{"formula": "MgRb2Cl2Br2", "sg": "I4/mmm", "case": "(1 0 0) surface, 10.0 Å thick", "xc": "r²SCAN", "IP [eV]": 6.02}
{"formula": "Sr2SnO2S2", "sg": "C2/m", "case": "(010) surface, 3.8 Å film", "xc": "GGA-PBEsol", "IP [eV]": 6.45}
{"formula": "AuKC2", "sg": "P4/mmm", "case": "(1 1 0) surface, 9.0 Å thick", "xc": "HSE12", "IP [eV]": 5.72}
{"formula": "InAgSTe", "sg": "Cc", "case": "(0 1 0) surface, 8.6 Å thick", "xc": "MS1", "IP [eV]": 5.59}
{"formula": "AuI", "sg": "C2/m", "case": "nanosheet, 1-layer slab", "xc": "r²SCAN+D3(BJ)", "IP [eV]": 5.04}
{"formula": "HgBa2O2Br2", "sg": "C2/m", "case": "(0 1 0) surface, 10.6 Å thick", "xc": "WC", "IP [eV]": 5.06}
{"formula": "ZnO", "sg": "I4cm", "case": "(1 1 0) surface, 4.5 Å thick", "xc": "r²SCAN", "IP [eV]": 5.87, "measured": "ZnO (P63mc): ionisation energy = 7.3 eV (n-type, photoelectric emission)"}
{"formula": "BiPb2ScO6", "sg": "P21/c", "case": "(0 1 0) surface, 11.7 Å thick", "xc": "HISS+SOC", "IP [eV]": 6.93}
{"formula": "SrCaMgAsSb", "sg": "Cmc21", "case": "(100) surface, 6.7 Å film", "xc": "r²SCAN", "IP [eV]": 3.74}
{"formula": "HgAg2GeSSe3", "sg": "Cm", "case": "(0 1 0) surface, 16.6 Å thick", "xc": "WC", "IP [eV]": 5.61}
{"formula": "PtHgCl6", "sg": "C2/m", "case": "nanosheet, 1-layer slab", "xc": "HSE06+D3", "IP [eV]": 7.63}
{"formula": "Zn2TlCsSb2", "sg": "P-3m1", "case": "(11-20) surface, 11.3 Å thick", "xc": "HSE06", "IP [eV]": 3.83}
{"formula": "K4OBr2", "sg": "I4/mmm", "case": "(1 0 0) surface, 12.8 Å thick", "xc": "r²SCAN+D4", "IP [eV]": 2.52}
{"formula": "SrO2", "case": "(100) slab, roughly 10 Å in thickness, outermost O sites occupied by Se", "xc": "HSE06", "IP [eV]": 5.73}
{"formula": "LiTlZnSe2", "sg": "C2/m", "case": "(010) surface, 6.2 Å film", "xc": "LDA", "IP [eV]": 5.20}
{"formula": "AlB2PAs2", "sg": "Imm2", "case": "(100) surface, 3.5 Å film", "xc": "HLE17", "IP [eV]": 6.81}